First-principles data

ZrPtS4 (space group P2/c); r²SCAN+D3(BJ)-ATM; effective mass of electrons: 1.05 m₀